We ran r2SCAN on a freestanding 1.02-nm-thick (100)-oriented thin film of cubic Al3Sc (space group #221) (5 atomic planes, Al termination on each side, ordered N adsorption on the top surface at 6 atoms nm⁻²) and found that its height of N above the film's highest atom is 0.31 Å, its shortest distance from adsorbed N to Al is 2.07 Å and its shortest distance from adsorbed N to Sc is 2.46 Å.